When a (001)-oriented surface of TiNb4C4 (space group I4/m, tetragonal) (6.7 Å film) is calculated with MACE-MPA-0 (machine-learned potential), the surface energy σ is 2.0 J/m^2.
When a (101)-oriented surface of RhPdBi4 (space group P4/mmm, tetragonal) (7.7 Å film) is calculated with r²SCAN, the surface energy σ is 0.5 J/m^2.
When a (110)-oriented surface of TiCoNiCu (space group P4mm, tetragonal) (6.3 Å film) is calculated with EAM (force field), the surface energy σ is 1.7 J/m^2.
We ran PET-MAD-S 1.6 (machine-learned potential) on a (100)-oriented surface of Cu3Sn (space group I4/mmm, tetragonal) (9.6 Å film) and found that its surface energy σ is 1.1 J/m^2.